Calculated properties

Calculations on cubic Sc₃ZnO(111) surface [Pm3̄m, #221] (terminated by a half-occupied layer of O, with Sc₃Zn beneath) with DFT-r2SCAN yield a vacuum work function of 4.1 eV.

With DFT-HSE06, we obtain for the (010) surface of Na2Cu2ZrS4 [C2/m] (ending in Na2Cu2ZrS4 over Na2Cu2ZrS4, from the bulk band edges) an ionization energy of 4.2 eV.

With DFT-HSE06, we obtain for a Hf self-interstitial in α-NaFeO2-type SrHfN₂ (remark: further charges may be stable) a charge-state transition level (+/0) referenced to the VBM of 1.19 eV and a charge-state transition level (+/0) under the CBM of 0.00 eV.

With DFT-r2SCAN, we obtain for Bi5Fe2O12 [C2/m] a shortest Fe–O bond length of 1.89 Å and a shortest Bi–O bond length of 2.14 Å.

With DFT-HSE06, we obtain for Si incorporated on the Al sublattice paired with N incorporated on the O sublattice in α-aluminum oxide [R3̄c, #167] an E_bind (positive = bound) for Fermi energy at mid-gap of 1.08 eV and an E_bind (positive = bound) for neutral defects of 5.80 eV.

With DFT-r2SCAN, we obtain for the (10-11) surface of YMgCu2 [P63/mmc] (ending in half a plane of Mg over Y) a vacuum work function of 3.0 eV.

Calculations on In as a dilute alloying solute in hexagonal Ti₅NiSb₃ [P6₃/mcm, #193] with DFT-r2SCAN (remark: it replaces Ni) yield a solution energy at the solubility limit of 0.22 eV and a ΔV of 11.7 Å³ per solute atom.

Calculations on the (100) surface of Mg4Se3S [Pmn21] (ending in Mg2SeS over Mg2Se2 and, on the other side, ending in Mg2Se2 over Mg2SeS) with r2SCAN+rVV10 yield a surface energy γ̄ (mean of top and bottom surfaces) of 0.63 J m-2 and a mean direction-averaged surface stress (tensile positive) of 0.2 N/m.

Calculations on trigonal BiPoCl [P3m1, #156] with r2SCAN+rVV10 yield an interlayer d-spacing of the bulk of 6.25 Å and a minimum interlayer atom–atom distance of 3.69 Å.

Calculations on a neutral Nb vacancy in NbFe6Ge6 [P6/mmm] (Nb-rich) with DFT-r2SCAN yield an unrelaxed E_form of 1.60 eV and a variation of the total magnetic moment of 0.0 μB.

Calculations on F on O's site in delafossite AgScO2 [R-3m] (in equilibrium with the phases into which the crystal would decompose) with r2SCAN with HSE06 band edges yield an E_form (EF at midgap) of 1.52 eV.

Calculations on a neutral O vacancy in CaCuSi4O10 [P4/ncc] (site 16g at 0.01 0.15 0.08, O-rich) with DFT-r2SCAN yield an unrelaxed E_form of 5.69 eV and a variation of the total magnetic moment of 0.0 μB.

With r2SCAN+rVV10, we obtain for the (11-20) surface of hexagonal LaBr3 [P63/m] (ending in Br over Br) a specific surface energy of 0.3 J m-2.

Calculations on Y on Ca's site next to a vacancy of F in CaF2 [Fm-3m] with DFT-HSE06 yield a total magnetisation (charge state +2) of 0 μB, a total magnetisation (charge state +1) of 1 μB, a total magnetisation (charge state 0) of 0 μB and a total magnetisation (charge state -1) of 1 μB.

With r2SCAN+rVV10 with HSE06 band edges, we obtain for Dy incorporated on the Hg sublattice in α-mercuric sulfide (in the growth that favours it most) a formation energy E_f of the defect with charge +1 for a Fermi level at the top of the valence band of -0.04 eV and a formation energy E_f of the defect with charge -1 for a Fermi level at the top of the valence band of 3.99 eV.

With r2SCAN+rVV10 with HSE06 band edges, we obtain for H at an interstitial site in orthorhombic ordered Hg₀.₅Cd₀.₅S [Pmn2₁, #31] (in the growth that favours it most) a formation energy E_f of the defect with charge +1 for a Fermi level at the top of the valence band of 0.11 eV and a formation energy E_f of the defect with charge 0 for a Fermi level at the top of the valence band of 1.35 eV.